PET-OMat-S (machine-learned potential) gives a neutral tellurium-on-selenium antisite defect in Ge₆S₃SeTe₂ (Pm, monoclinic) (48-atom cell, μi = μi(pure element)) an E_form of 0.36 eV.

HSE06 hybrid DFT predicts that a neutral yttrium-on-indium antisite defect (next to 6 Rh) in Y₂Rh₃PdIn₂ (P3m1, trigonal) (32 atoms/cell) has an electronic density of states near the Fermi level (within about 0.4 eV) of 0.443 states/eV per atom.

r²SCAN+rVV10 predicts that the (11-20) surface plane of BaScIrO₆ (P312, trigonal) (slab thickness = 8.0 Å) has an E_vac − EF of 6.10 eV.

r2SCAN meta-GGA predicts that the (010) surface of Sn2Si5C (Cm) (7.7 Å film) has an electronic density of states near the Fermi level (within about 0.2 eV) of 0.173 states/eV per atom.